{"formula": "indium gallium aluminum oxide InGa2AlO6", "sg": "R3, no. 146", "case": "applied [0001]–[11-20] shear of +1.12%", "xc": "DFT-r2SCAN", "effective mass of electrons [m_0]": 0.27}
{"formula": "PdAs6H12O4", "sg": "C2/m, no. 12", "xc": "DFT (LDA)", "effective mass of electrons [m_0]": 1.32}
{"formula": "AlGa2PAs2", "sg": "I-4m2, no. 119", "xc": "DFT-PBEsol", "effective mass of electrons [m_0]": 0.08}
{"formula": "GaB2N2P", "sg": "P3m1, no. 156", "case": "with the lattice vectors of AlB2N2P", "xc": "DFT-r2SCAN", "effective mass of electrons [m_0]": 0.42}